Simulation summary

compound, space group, system, functional, remark, result
FrMgSb, P4/nmm, elements: metals, r²SCAN, -, energy of the cheapest swap of two unlike atoms 4.46 eV
Pb5Hf4ZrO15, R3m, -, r²SCAN, without LO-TO splitting, top optical phonon 804 cm⁻¹
CaGe4O9, C2, (100) surface, r²SCAN, -, surface energy 1.16 J/m²
Sc6VTe7I7, R32, -, r2SCAN+D4, -, net moment 0.00 μB per atom
Ba7Bi2O12, R32, -, r2SCAN+rVV10, -, volume 18.6 Å³ per atom
Hf2ON2, Pnma, (0 1 0)-oriented surface, r²SCAN, -, surface energy 1.18 J/m²
ScFe4Co3, P4/mmm, -, r²SCAN, -, energy of formation -0.11 eV per atom
CaInI3, Pnma, -, HSE06, -, volume 41.4 Å³ per atom
Bi2Zn2Sb4Te4Se2S5, P-3m1, -, r2SCAN+rVV10, -, shear modulus 20 GPa; Young's modulus 50 GPa
Cs2Th2As3, P-3m1, -, rev-vdW-DF2, -, density 5.81 g/cm³; energy above competing phases 72 meV/atom; states at Fermi level 0.38 per eV per atom
ThRu4Si6, I-42m, -, HSE06, -, calculated least direct gap 0.59 eV; calculated band gap with spin-orbit coupling 0.31 eV
SrMoS4, C2/m, -, vdW-DF3-opt2, -, density 3.22 g/cm³; energy above competing phases 243 meV/atom
LiSrGaO3, Cc, -, r²SCAN, -, calculated band gap 3.74 eV
CaAg2SiO4, P213, -, HSE06, -, net moment 0.00 μB per atom
BaSrYAlO5, Ima2, -, PBE0, -, net moment 0.00 μB per atom
paramontroseite vanadium dioxide, Pnma, -, r2SCAN+U, -, shear modulus 73 GPa; Young's modulus 187 GPa
MgSc4ZrN6, C2/m, -, r²SCAN, -, volume 11.4 Å³ per atom
MnFeNi4Rh2, P4mm, -, r²SCAN, -, density 9.55 g/cm³; energy above competing phases 44 meV/atom; cohesive energy 4.81 eV/atom; states at Fermi level 0.59 per eV per atom
LaNb2O6, Pmma, (0 1 1)-oriented surface, r²SCAN, -, surface energy 1.21 J/m²
Sr8Zn15SiP16, P3m1, (10-12)-oriented surface, r²SCAN, -, surface energy 0.61 J/m²
KLaSiO4, Pnma, -, HSE06, -, calculated band gap 5.45 eV
CeBN2, R-3c, -, HSE06, -, calculated band gap 2.02 eV
Mn2Al2Ge, P4/nmm, -, r²SCAN, -, energy of formation -0.24 eV per atom
DyOBr, P4/nmm, -, r²SCAN, -, volume 20.9 Å³ per atom